Computed values

* pair of neutral Re and Bi atoms in vacuum, screened-to-unscreened ratio of the internuclear potential, for the lowest state found: scalar-relativistic r²SCAN (remark: not checked against measurements) ratio of the interatomic potential to the unscreened nuclear Coulomb repulsion at 1 Å 0.00410, ratio of the interatomic potential to the unscreened nuclear Coulomb repulsion at 1.1 Å 0.00291
* low-density amorphous structure of InGaZnO₄ at 4.75 grams per cubic centimetre, Ga atom (bonded to 4 O; 3.95 Å from the defect) at an O vacancy holding two H (charge +2; as one H on metal and a hydroxyl; the missing O was bonded to 1 Ga and 2 Zn; nearest metals Ga at 1.8 Å, Zn at 2.5 Å, Zn at 2.8 Å, In at 3.1 Å and Ga at 3.7 Å): DFT (r2SCAN) (remark: not checked against measurements; a learned potential made the glass; without the cell's charged background, about 0.2 eV higher per unit of positive charge; with the core hole its sign may differ) initial-state gallium 1s core-electron binding energy minus its mean value in the film without defects -0.25 eV, initial-state Ga 1s core-level binding energy shift relative to the same atom in the defect-free structure 0.29 eV
* Pd2In3 [P-3m1]: r²SCAN + Boltzmann transport (remark: this method missed its lab check) phonon-limited electrical resistivity along a at 373 K 9.77 uOhm cm, phonon-limited electrical resistivity along c at 373 K 15.0 uOhm cm, phonon-limited electrical resistivity at 373 K, averaged over directions 11.1 uOhm cm
* an isolated pair of neutral Mn and Pt atoms, lowest electronic state found, head-on collision, by centre-of-mass energy: scalar-relativistic ωB97M-V (remark: not checked against measurements) internuclear separation at closest approach for E = 300 eV 0.860 Å, internuclear separation at closest approach for E = 1000 eV 0.646 Å, internuclear separation at closest approach for E = 3000 eV 0.4674 Å